When anatase hafnia [I4_1/amd] (+1% biaxial strain parallel to (001), zero out-of-plane strain) is calculated with r2SCAN, the computed energy band gap is 4.95 eV. Experiment gives unstrained HfO2 (monoclinic, P21/c) a band gap of 5.7 eV.